DFT results

When Ag2MgGeSe4 (space group I-42m) (temperature: 900, bands: hse06, carriers: holes, doping: 19) is calculated with strained cells' stresses (r2SCAN), the longitudinal modulus, as AMSET was given it is 71 GPa.
When Ba3CeSe7 (space group Imm2, no. 44) is calculated with strained cells' stresses (r2SCAN+rVV10), the longitudinal modulus, as AMSET was given it is 69 GPa.
We ran strained cells' stresses (r2SCAN+rVV10) on Sr2BiI (space group R-3m) (temperature: 900, bands: hse06, carriers: electrons, doping: 19) and found that its longitudinal modulus, as AMSET was given it is 44 GPa.
When GaRh3O6 (space group R3, no. 146) (temperature: 900, bands: hse06, carriers: electrons, doping: 19) is calculated with strained cells' stresses (r2SCAN), the longitudinal modulus, as AMSET was given it is 382 GPa.
When PtGeTe (space group Pca21, no. 29) (temperature: 600, bands: hse06, carriers: holes, doping: 19) is calculated with strained cells' stresses (r2SCAN+rVV10), the longitudinal modulus, as AMSET was given it is 223 GPa.
We ran strained cells' stresses (r2SCAN+rVV10) on HgTe6 (space group C2, no. 5) and found that its longitudinal modulus, as AMSET was given it is 43 GPa.
When RaLa2ZnTe5 (space group I4/mcm) (temperature: 900, bands: hse06, carriers: electrons, doping: 19) is calculated with strained cells' stresses (r2SCAN), the longitudinal modulus, as AMSET was given it is 69 GPa.
We ran strained cells' stresses (r2SCAN) on LuAgMgTe3 (space group P63mc, no. 186) (temperature: 600, bands: hse06, carriers: electrons, doping: 19) and found that its longitudinal modulus, as AMSET was given it is 64 GPa.
We ran strained cells' stresses (r2SCAN) on K3AuO (space group Pm-3m) (temperature: 900, bands: hse06, carriers: holes, doping: 19) and found that its longitudinal modulus, as AMSET was given it is 39 GPa.
When CdZnAs4 (space group F222, no. 22) (temperature: 600, bands: hse06, carriers: electrons, doping: 19) is calculated with strained cells' stresses (r2SCAN+rVV10), the longitudinal modulus, as AMSET was given it is 88 GPa.
When Au3Ge2Si3P6 (space group I-43m, no. 217) (temperature: 900, bands: hse06, carriers: holes, doping: 19) is calculated with strained cells' stresses (r2SCAN), the longitudinal modulus, as AMSET was given it is 156 GPa.
We ran strained cells' stresses (r2SCAN+rVV10) on Zn2BiSb3 (space group P41, no. 76) (temperature: 600, bands: hse06, carriers: electrons, doping: 19) and found that its longitudinal modulus, as AMSET was given it is 73 GPa.